Calculated properties

Compound & Space group & System & Method & Result \\
\hline
InAlPSb & R3m & - & HSE06@PBE & theoretical smallest valence-to-conduction band gap at the same k-point 0.727 eV \\
Sr$_3$Nb$_2$TiO$_9$ & P$\bar{3}$m1 & neutral Nb vacancy, simulation box of 30 atoms & DFT (PBE) & electronic DOS in a window of about ±0.4 eV centered on the Fermi energy 0.200 states/eV per atom \\